Calculated properties

Formula & Case & Method & Remark & C_Q(¹⁷O) [MHz] \\
\hline
amorphous multicomponent oxide with In, Ga and Zn cations in a mole ratio of 1:3:2 & O atom (bonded to 1 In, 1 Ga and 2 Zn at 1.94 to 2.30 Å), pristine, quenched model 5 & r²SCAN with semicore states & such values missed their lab check; a learned potential made the glass; the sign means little, as η is near 1 & 2.09 \\